compound & symmetry & case & method & remark & result \\
\hline
cleavage of the Si–Br bond in Si(SiH$_{3}$)$_{3}$–Br (a cluster model of halogen-etched silicon) by HF in aqueous solution & - & 1 extra explicit H2O, etchant concentration 1 mol/L, stepwise via adduct & DLPNO-CCSD(T)/CBS//B3LYP-D4 plus ωB97M-V/SMD solvation & this method missed its lab check; no saddle was found, so a constrained structure stands in for it; in ωB97M-V/SMD it lies below a neighboring minimum, so is no barrier from that side & G$_{rel}$(TS2) at 25 °C (Si–Br bond rupture, isolated reactants = 0) 43.1 kJ mol⁻¹ \\
Si & No. 227 & Mo interstitial at the perfect screw dislocation, Burgers vector 1/2⟨110⟩, line along ⟨110⟩, core structure: glide set, reconstructed with a double period, one defect per 15.4 Å of line & r²SCAN & - & nearest-neighbour distance of Mo in the bulk, charge state 0 2.44 Å; q_Löwdin(Mo), bulk, defect charge 0 0.10 e; relaxation volume Ω$_{rel}$ in the bulk for charge state 0 3.0 Å3 \\
cadmium telluride CdTe & - & Nb on the Cd site & DD-RSH-CAM & - & ZPL position for hole capture by a center of charge 0 1.67 eV; relaxation energy for hole capture in charge state 0 0.29 eV; mean phonon energy ħω for hole capture at q = 0 14 meV; lower limit of the Huang-Rhys parameter for hole capture at q = 0 20.1; classical hole capture barrier from the configuration coordinate diagram (initial charge 0) 1.67 eV; vertical emission energy for radiative hole capture by the 0 state 1.39 eV \\
monoclinic HfO$_{2}$ & - & Li in an interstitial position paired with C on the O site, charge 0, spin 1/2, on the O site with 4 Hf at a mean 2.20 Å, about C1 symmetry, nucleus: Hf with 6 O at 2.03 to 2.25 Å and 1 C at 2.31 Å, 2.31 Å from the atom with the most spin & PBEsol on HSE06 geometries & the isotropic part lacks core polarization & ¹⁷⁷Hf Fermi contact hyperfine interaction 100 MHz; ¹⁷⁷Hf dipolar HFC A$_{dip}$ (A∥ = A$_{iso}$ + 2A_dip) 16.9 MHz \\
reaction Rh(C2H4)2(acac)* → Rh(CH3C(O)CHC(CH2)O)(C2H4)2* + H* on Rh(211) precovered with 5.6 Al per nm² & - & 1.78 nm² cell, acac: acetylacetonate & harmonic transition-state theory on RPBE//rev-vdW-DF2 & may be too fast, as any rise to the separated fragments isn't counted & log10 of the probability of reaction per surface impingement from the gas at 300 °C -9.8 \\
CH$_{3}$CH(CH$_{3}$)OH* → CH$_{3}$CH(CH$_{3}$)O* + H* on Ru(0001) at a MeCp precoverage of 1.9 nm⁻² & - & 1.59 nm² of surface per periodic cell & optB88-vdW//rev-vdW-DF2 & the same calculation in rev-vdW-DF2 missed its lab check on clean surfaces' barriers & activation barrier relative to the adsorbed reactant 0.63 eV \\
wurtzite GaN alloyed with Zn and Ge at 25% and 25% of the cation sites, respectively & - & zero external stress, single Ga$_{24}$Zn$_{12}$Ge$_{12}$N$_{48}$ SQS cell, concerted ferroelectric switching via layered hexagonal geometry & r²SCAN+rVV10 & not checked against measurements & transition-state energy for polarization switching, relative to the initial polar state 457.6 meV per formula unit; ΔE between final and initial polarization states, E$_{final}$ − E$_{initial}$, with dopants kept on their original sites 9.4 meV per formula unit; P$_{s}$ along c (ΔP/2) 134.5 μC cm⁻² \\
zinc-blende Si$_{0.5}$Ge$_{0.5}$ & - & Ta on the Si site, an ordered alloy, charge 0, spin 1/2, about D2d symmetry, nucleus: Si with 4 Ge at 2.40 Å, 3.95 Å from the atom with the most spin, mean of 4 alike & r²SCAN on HSE06 geometries & - & Voronoi atomic spin population ρ -0.001 electrons \\
Al(CH$_{3}$)$_{2}$Cl(ad) → Al(CH$_{3}$)$_{2}$(ad) + Cl(ad) on Al/Ir-terminated IrAl(110) precovered with CH$_{3}$ at 7.8 × 10¹⁴ cm⁻² & - & 1.02 nm² of surface per periodic cell & optB88-vdW//rev-vdW-DF2 & the same calculation in rev-vdW-DF2 missed its lab check on clean surfaces' barriers; the surface itself rearranges; the layer rearranges into a higher form than its reference, and a lower one may exist & activation barrier relative to the adsorbed reactant 2.46 eV; transition-state energy referenced to the vapor-phase reactant 1.77 eV \\
low (α) cristobalite SiO$_{2}$(101) with 4.9 Si-H per nm² & - & surface O atom (bonded to Si, and to O of the adsorbate; 1.3 Å below the adsorbate-free surface's top heavy atom) beside adsorbed atomic O, surface concentration Γ = 0.61 nm⁻² & r²SCAN+rVV10 & at best metastable, as a reacted form is lower; a bond of the surface opens & O-Si bond distance 1.66 Å; d(O_surf–O_ads) 1.49 Å \\
θ-Al$_{2}$O$_{3}$ & - & N on the O site paired with F on the O site, charge -1, spin 1/2, on the O site with 3 Al at a mean 1.83 Å and the O site with 4 Al at a mean 1.93 Å, about C1 symmetry, nucleus: N with 4 Al at 1.81 to 1.91 Å, part of the defect, 4.23 Å from the atom with the most spin & r²SCAN on HSE06 geometries & this charge is never the stable one; in a test radical the isotropic part was over 25% off the all-electron value & isotropic ¹⁴N hfcc 2.42 MHz; ¹⁴N anisotropic hyperfine constant b (A∥ = a + 2b) 0.12 MHz \\
Cd occupying Al lattice sites at the Σ7 (321)[$\bar{1}$11] symmetric tilt grain boundary in fcc Al & - & uniaxial tensile strain along the GB normal at 0 K with fixed transverse dimensions, one cadmium atom per 0.30 nm² of GB, bicrystal of 52 sites, 4.9 Å wide at its narrowest, 14 Å between GBs & r²SCAN & - & average transverse stress at the maximum normal stress, tensile positive 4.4 GPa; boundary-plane shear stress at maximum normal stress 0.0 GPa \\
3C-SiC & F-43m & Al on Si's site next to C on Si's site, in its lowest form at each charge & HSE06 & not checked against measurements & algebraically smallest eigenvalue of P$_{ij}$, the elastic dipole tensor, in the -1 charge state with E$_{F}$ at the valence-band edge (positive if the crystal expands) -10.0 eV; middle eigenvalue of the elastic dipole tensor, charge state -1, E$_{F}$ at the valence band maximum (positive for lattice expansion) -9.3 eV; largest elastic dipole eigenvalue at charge -1, Fermi energy at the valence-band maximum (positive if the lattice expands) -7.9 eV \\
gallium arsenide GaAs & - & O on the As site paired with Mg on the Ga site, most stable geometry for each charge state & HSE06 & - & relaxation volume in charge state -2 with the Fermi level at the valence band maximum -14.2 Å3; relaxation volume at charge -2, Fermi level at the bottom of the conduction band -52.0 Å3; minimum dE_f/dε over defect orientations for biaxial tensile strain in the (001) plane, q = -2, E$_{F}$ at the VBM 31 meV/%; upper bound over defect orientations of the formation energy change per unit tensile biaxial strain in the (001) plane, charge -2, Fermi level at VBM 159 meV/%; strain derivative of the defect formation energy for uniaxial stress along [110] (tensile strain positive), charge state -2, E$_{F}$ at the VBM, minimum over defect orientations -32 meV/%; upper limit over orientations of the formation energy vs. tensile strain slope, uniaxial stress along [110], charge -2, Fermi energy at the valence band edge 96 meV/% \\
an O vacancy with added H near the interface of amorphous Al2O3 on β-Ga2O3(-201) & - & 6.0 Å into the β-Ga2O3 from interface 1 & r²SCAN & one site in one model; not checked against measurements & binding energy of H relative to a free H atom (positive if bound), charge state +1 before and after binding 3.56 eV; binding energy (positive if bound) relative to a free H atom (Fermi level at the CBM of β-Ga2O3) 2.51 eV \\
CuAu-ordered Ga$_{0.5}$Al$_{0.5}$As & No. 115 & vanadium on the Al site, alloy with ordered site occupancies & DD-RSH-CAM & this method missed its lab check on levels & ZPL position for hole capture by a center of charge -1 1.32 eV; relaxation energy for hole capture in charge state -1 0.23 eV; mean phonon energy ħω for hole capture at q = -1 25 meV; lower limit of the Huang-Rhys parameter for hole capture at q = -1 9.4; classical hole capture barrier from the configuration coordinate diagram (initial charge -1) 1.26 eV; vertical emission energy for radiative hole capture by the -1 state 1.09 eV \\